Computed values

PET-OMat-S (machine-learned potential) gives Zr2TiAu [P4/mmm] (+0.8% biaxial strain in the (100) plane) a softest optical mode frequency at q = 0 (negative if unstable) of 83.72 cm-1.
r2SCAN meta-GGA predicts that trigonal PdAu2Cu9 [P-3m1] (remark: without LO-TO splitting) has a maximum zone-center phonon frequency (no LO-TO splitting) of 231 cm-1.
rVV10 gives rhombohedral MnMo3S8 [R-3m] a calculated energy band gap of 0.0 eV.
r2SCAN meta-GGA gives AlBP2 [Pmn21] (+0.75% uniaxial strain along [100]) (remark: without LO-TO splitting) a maximum zone-center phonon frequency (no LO-TO splitting) of 683 cm-1.